slab model of the orthorhombic Pca21 Hf0.5Zr0.5O2 (111) surface (free-standing, 5 cation layers), c as the polar axis, Hf and Zr alternating plane by plane, each face of the 45 Å² slab cell carrying 4 × (NH instead of O); PBEsol on r2SCAN+rVV10 geometries (remark: not checked against measurements; includes the effect of the field from its faces' net charge); area-normalized excess energy ΔE/2A (average of both faces, relative to the crystal and free NH3 and H2O at 0 K): 2.842 J m-2; total energy referenced to the monoclinic (P21/c) bulk crystal and isolated NH3 and H2O at T = 0 K: 860.3 meV per cation; substitution energy relative to the clean slab, per O replaced by NH, with NH3 as reactant and H2O as by-product (negative if exothermic): 1.056 eV
Pd(111) (clean surface), surface Pd atom (bonded to 9 Pd, and to Si of the adsorbate; 0.1 Å above the adsorbate-free surface's top heavy atom) beside the adsorbed product of the step SiMe3(NMe2) → SiMe3* + NMe2*, surface coverage 0.95 nm⁻²; RPBE ΔSCF on r2SCAN+rVV10 geometries (remark: its lab check passed, but had no case like this; the product may have lower forms); Pd 3d5/2 binding energy (referenced to the Fermi level, calibrated to one measured line): 335.85 eV; binding energy offset of the palladium 3d5/2 photoemission peak from the substrate's own peak: 0.77 eV
the gas-phase dissociative electron attachment e⁻ + HfCp(OH) → HfCp⁻ + OH; CCSD(T)//ωB97X-D3(BJ) (remark: not checked against measurements; spin-contaminated); thermochemical onset at 0 K: 5.25 eV
non-crystalline In-Ga oxide of metal composition In:Ga = 3:1, Ga atom (bonded to 4 O at 1.82 to 1.89 Å), defect-free, melt-quenched sample 4; HSE06 on r2SCAN geometries (remark: such values missed their lab check; a learned potential made the glass); ⁷¹Ga C_Q: 20.4 MHz
a-InGaZnO (In:Ga:Zn = 1:3:6), O atom (bonded to 2 Ga and 2 Zn; 3.11 Å from the defect) at an O vacancy (charge 0; the missing O was bonded to 1 In and 2 Zn; nearest metals Zn at 1.6 Å, Zn at 1.7 Å, In at 1.9 Å, Zn at 3.0 Å and Zn at 3.0 Å); LAK on r2SCAN geometries (remark: such values missed their lab check; a learned potential made the glass); ¹⁷O quadrupolar coupling constant C_Q: -2.17 MHz
substitutional P at a top-layer Si site of the Si-terminated Mo3Si(110) surface; r2SCAN+rVV10 on rescaled rev-vdW-DF2 geometries (remark: the same calculation in rev-vdW-DF2 missed its lab check on pure metals); ΔE_sub (P from PH3(g) − 3/2 H2(g), Si to Si(s)): -1.05 eV; segregation energy relative to the equivalent site 3.2 Å below the surface (negative if this site is favored): -1.48 eV
the gas-phase reaction SrCp2 + H2O → SrCp(OH) + CpH; PBE0-D3(BJ) (remark: not checked against measurements; the saddle lies below the separated products; the barrier from the reactants' complex may be much higher); ΔH‡ (298 K), one step, relative to separated reactants: 13.2 kJ mol⁻¹; Eyring activation entropy of one step at 298 K and 1 bar, with separated reactants as reference: -143 J/(mol K)
carbon-doped SiGe (F-43m) with a dopant concentration of 3.7×10²⁰ atoms/cm³ (1.56% of the silicon replaced), long-range-ordered alloy, regularly spaced neutral dopants, constrained to the pristine r2SCAN cell, no SO coupling; LAK on r2SCAN geometries (remark: not checked against measurements); scattering potential of the dopant for conduction electrons (product of cell volume and r.m.s. matrix element, wave vector change 0.57 Å⁻¹, 0.04 eV from the band edge): 10 eV Å³
α-aluminum(III) oxide (R-3c), C_Al–F_O pair, defect charge of 0; DFT-r2SCAN; Bader charge on a single O atom at 1.5 Å from the defect centre: -1.40 e; Bader charge on a single O atom at 1.6 Å from the defect centre: -1.41 e; Bader charge on a single O atom at 2.2 Å from the defect centre: -1.40 e; Bader charge on a single Al atom at 2.3 Å from the defect centre: 2.52 e; Bader charge on a single O atom at 2.3 Å from the defect centre: -1.64 e; Bader charge on a single O atom at 2.4 Å from the defect centre: -1.64 e
single W adatom on Cu(100) with Mn in a quarter of its top layer; RPBE (remark: not checked against measurements; the adatom is metastable, as it's lower once it enters or rearranges the surface; functionals disagree on its spin; the added element's arrangement is assumed); E_exch, barrier for swapping with a top-layer atom: 0.636 eV
the gas-phase dissociative electron attachment e⁻ + Pd(allyl)(NH2) → Pd(allyl) + NH2⁻; CCSD(T)//ωB97X-D3(BJ) (remark: not checked against measurements); thermochemical onset at 0 K: 2.41 eV
Ru(NO3)2(H2O)4⁺ (aq), octahedral, doublet, ligand bound by 2 O; ligand, in any protonation state: nitrate; B3LYP-D4/C-PCM with no outer waters; Ru–O(ligand) bond length: 2.003 Å; shortest Ru–OH2 bond length: 2.047 Å; longest Ru–OH2 bond length: 2.096 Å
an O vacancy near the interface of amorphous HfO2 on amorphous Al2O3, 0.9 Å into the amorphous Al2O3 from interface 1, total charge +1, reaction: H in the O vacancy → the vacancy + H on a nearby anion; DFT-HSE06 (remark: one path at one site in one model; the products have a lower arrangement; not checked against measurements); reverse energy barrier: 0.16 eV; EFS − EIS: 2.88 eV
SiCl3F* dissociation into SiCl2F* and Cl* on the Si-terminated C49-TiSi2(021) surface (a < c < b); harmonic transition-state theory on optB88-vdW//rev-vdW-DF2 (remark: the same calculation in rev-vdW-DF2 missed its lab check on barriers; the saddle is mainly another motion than the bond's breaking); log10 of the forward rate coefficient in s⁻¹ at 200 °C: 6.5; log10 of the forward rate coefficient in s⁻¹ at 300 °C: 7.5; log10 of the forward rate coefficient in s⁻¹ at 400 °C: 8.2; log10 kb (s⁻¹ per site, unit coverages) at 300 °C: -1.6; log10 of the reactive sticking probability at 300 °C: -5.1
bare W(110) slab, reaction C2H3O2* → C2H3O* + O* at a full inhibitor layer of acetic acid (bound by AcOH → C2H3O2* + ½ H2; 7.4 per nm²), 1.48 nm² periodic slab model; transition-state theory on rev-vdW-DF2//r2SCAN+rVV10 (remark: r2SCAN+rVV10 missed its lab check on layers' densities and losses; the products may lie far above their lowest places); log10 of the backward rate constant (s⁻¹) at 250 °C: 11.9
h-BN monolayer, free-standing, with a 21.8° tilt grain boundary of 5- and 7-membered rings with like-atom N-N bonds, and one Ca atom, adsorption site on approach from below; r2SCAN+rVV10; net atomic charge of Ca from Bader analysis: 1.49 e; Hirshfeld atomic spin moment, Ca: 0.00 Bohr magnetons; total magnetisation: 0 Bohr magnetons; minimum Ca–N distance: 2.12 Å; minimum Ca–B distance: 2.74 Å
otherwise H-saturated Si(111), reaction Cl* + H* → HCl(g) (recombinative desorption) at two neighbouring top atoms (Si-Cl and Si-H), 1.15 nm² simulation cell; HSE06-D3(BJ)//r2SCAN+rVV10 (remark: not checked against measurements); energy change of reaction, final state = separated products: 3.18 eV; pre-desorption reaction energy (to adsorbed products): 3.07 eV; desorption energy of the volatile product: 0.11 eV
clean TiN (100) facet, reaction AlMe2(OiPr) → C5H12AlO* + H* (by C-H scission, on the surface's metal atoms; AlMe2(OiPr) = isopropoxodimethylaluminium), 1.16 nm² periodic slab model; optB88-vdW//r2SCAN+rVV10 (remark: not checked against measurements); ΔE_rxn (separated reactants → adsorbed products): -1.50 eV
surface reaction CH3CC(ads) → CH2CC(ads) + H(ads) on the Mo/N-terminated (001) plane of β-Mo2N; RPBE//rev-vdW-DF2; activation energy (Ea) relative to the adsorbed reactant state: 0.59 eV
gas-phase dissociation Hf(CH2tBu)Cl3 → Hf(CH2tBu)Cl2 + Cl; r2SCAN-D4//ωB97X-D3(BJ) (remark: not checked against measurements); bond dissociation energy (BDE) at 0 K: 5.39 eV
intermediate of the gas-phase abstraction MoO2I2 + H → MoO2I + HI, doublet, with both the old and the new bonds; PW6B95-D3(BJ)//ωB97X-D3(BJ) (remark: not checked against measurements); relative enthalpy ΔH at 298 K (isolated reactants taken as zero): -73.3 kJ mol⁻¹
Ni2Zn3Ge (Fd-3m), r2SCAN structure; DFT-HSE06; ⟨vF⟩: 7.90 ×10⁵ m/s
AlN(0001) with θ(NH2) = 0.75 and θ(NH3) = 0.25 per top-layer Al atom, MoO2Cl2 adsorbed, 1.00 nm² periodic slab model; ωB97M-V//r2SCAN+rVV10 (remark: not checked against measurements; includes a surface proton's move; the polar slab has an unscreened field); adsorption energy for molecular (undissociated) adsorption, negative if favourable: -0.66 eV
a-InGaZnO (In:Ga:Zn = 1:3:2), Ga atom (bonded to 4 O; 3.77 Å from the defect) at an O vacancy holding one H (charge +1; as H on metal; the missing O was bonded to 1 In and 2 Ga; nearest metals Ga at 1.9 Å, Ga at 1.9 Å, In at 2.7 Å, Zn at 3.4 Å and In at 3.5 Å); LAK on r2SCAN geometries (remark: such values missed their lab check; a learned potential made the glass); ⁷¹Ga C_Q: 14.4 MHz